* Li (space group Im3̄m), neutral hydrogen interstitial defect, 54-atom cell: DFT-PBE density of states N(E) averaged over approximately E_F ± 0.4 eV 0.471 states/eV per atom
* Si₂CGe (space group P6₃mc), neutral antisite silicon on the carbon sublattice, 32-atom cell: DFT-PBEsol density of states N(E) averaged over approximately E_F ± 0.4 eV 0.187 states/eV per atom
* Ag₅Pb₂O₆ (space group P3̄1m), indium incorporated on the lead sublattice, 25% In: r2SCAN+rVV10 density of states N(E) averaged over approximately E_F ± 0.4 eV 0.065 states/eV per atom
* MoHfS₄ (space group P6̄m2), bismuth incorporated on the sulfur sublattice (next to 3 Mo), 6.25% Bi: PBE+D3(BJ) density of states N(E) averaged over approximately E_F ± 0.4 eV 0.343 states/eV per atom
* TaWTiN3 (space group P3), neutral Ti-on-Ta antisite, 36-atom cell: DFT-PBEsol density of states N(E) averaged over approximately E_F ± 0.4 eV 0.127 states/eV per atom
* Co₃Pt₂Ni₃ (space group Pmmm), palladium incorporated on the nickel sublattice (site 2 of 3), 16.7% Pd: DFT (LDA) density of states N(E) averaged over approximately E_F ± 0.4 eV 1.341 states/eV per atom, spin polarization ratio near the Fermi energy -51.81 %, total spin magnetic moment of the cell 15.58 Bohr magnetons, largest atomic spin magnetic moment 1.764 Bohr magnetons
* InAlAsSb (space group R3m): DFT-PBEsol density of states N(E) averaged over approximately E_F ± 0.4 eV 0.428 states/eV per atom
* WNbO₄ (space group Cmmm): AM05 density of states N(E) averaged over approximately E_F ± 0.4 eV 0.439 states/eV per atom
* TiNb3Al2C2 (space group P3m1): DFT-PBE density of states N(E) averaged over approximately E_F ± 0.4 eV 0.356 states/eV per atom
* NiAl₇ (space group C2/m), neutral carbon interstitial defect, 32-atom cell: DFT (LDA) density of states N(E) averaged over approximately E_F ± 0.4 eV 0.353 states/eV per atom
* In₄NSb₃ (space group Amm2): DFT (LDA) density of states N(E) averaged over approximately E_F ± 0.4 eV 0.317 states/eV per atom
* WMo₃C₄ (space group P6₃/mmc), chlorine incorporated on the carbon sublattice (next to 6 Mo), 1 in 16: revTPSS density of states N(E) averaged over approximately E_F ± 0.4 eV 0.306 states/eV per atom
* rock-salt VC (space group Fm-3m), Ti substituting for V, 6.25% Ti: DFT-PBE density of states N(E) averaged over approximately E_F ± 0.4 eV 0.512 states/eV per atom
* CuTi2S4 (space group I41/amd), Ga substituting for Cu, 1 in 4: GFN1-xTB (tight binding) density of states N(E) averaged over approximately E_F ± 0.4 eV 1.176 states/eV per atom
* BaAg₅ (space group P6/mmm), under -0.8% of biaxial strain in the (0001) plane: DFT-r2SCAN density of states N(E) averaged over approximately E_F ± 0.4 eV 0.424 states/eV per atom
* NiS (space group P-3m1), Cl substituting for S, 1 in 18: DFT-PBE density of states N(E) averaged over approximately E_F ± 0.4 eV 0.782 states/eV per atom
* BaSn₃ (space group P6₃/mmc): DFT-PBEsol density of states N(E) averaged over approximately E_F ± 0.4 eV 0.476 states/eV per atom
* NiSi₂ (space group R3̄m), antimony incorporated on the silicon sublattice, under -2% of biaxial strain in the (111) plane, 12.5% Sb: DFT-PBE density of states N(E) averaged over approximately E_F ± 0.4 eV 0.360 states/eV per atom
* hcp Cd, tin at a substitutional site, under +2% of biaxial strain in the (0001) plane, 1 in 36: DFT-PBEsol density of states N(E) averaged over approximately E_F ± 0.4 eV 0.367 states/eV per atom
* Hf₃ScN₄ (space group Pm3̄m): DFT-PBE (remark: doubtful) density of states N(E) averaged over approximately E_F ± 0.4 eV 0.268 states/eV per atom
* HfMoSi₂C₄ (space group P3m1): LAK density of states N(E) averaged over approximately E_F ± 0.4 eV 0.230 states/eV per atom
* Ti₂CrN₃ (space group Immm): DFT (LDA) density of states N(E) averaged over approximately E_F ± 0.4 eV 0.402 states/eV per atom, spin polarization ratio near the Fermi energy -6.19 %, largest atomic spin magnetic moment 2.197 Bohr magnetons
* HfTiSi4 (space group Amm2): r2SCAN+rVV10 density of states N(E) averaged over approximately E_F ± 0.4 eV 0.250 states/eV per atom
* Al2Cu (space group P-3m1), Co substituting for Cu, 1 in 9: DFT (LDA) (remark: doubtful) density of states N(E) averaged over approximately E_F ± 0.4 eV 0.312 states/eV per atom
* PdNi₅ (space group C2/m): DFT-r2SCAN density of states N(E) averaged over approximately E_F ± 0.4 eV 1.136 states/eV per atom, spin polarization ratio near the Fermi energy -75.15 %, largest atomic spin magnetic moment 0.844 Bohr magnetons
* RhO₂ (space group P4₂/mnm), fluorine incorporated on the oxygen sublattice, 1 in 16: DFT-PBEsol density of states N(E) averaged over approximately E_F ± 0.4 eV 0.601 states/eV per atom
* TiN (space group I4/mmm), under -0.75% of biaxial strain in the (001) plane: DFT-PBEsol density of states N(E) averaged over approximately E_F ± 0.4 eV 0.395 states/eV per atom
* TaWCN (space group Pmm2), silicon incorporated on the carbon sublattice (next to 2 Ta and 4 W), 25% Si: DFT-PBEsol density of states N(E) averaged over approximately E_F ± 0.4 eV 0.155 states/eV per atom
* NbVN₂ (space group Pmm2), neutral nitrogen self-interstitial, 32-atom cell: DFT-r2SCAN density of states N(E) averaged over approximately E_F ± 0.4 eV 0.170 states/eV per atom
* Li6CuAl (space group P-6m2), Ag substituting for Li (site 1 of 2), 16.7% Ag: DFT-PBEsol density of states N(E) averaged over approximately E_F ± 0.4 eV 0.341 states/eV per atom
* Ti₂C (space group C2/m), phosphorus incorporated on the carbon sublattice, 1 in 12: DFT-PBE density of states N(E) averaged over approximately E_F ± 0.4 eV 0.670 states/eV per atom
* SrCa (space group Pmma): RPBE density of states N(E) averaged over approximately E_F ± 0.4 eV 1.353 states/eV per atom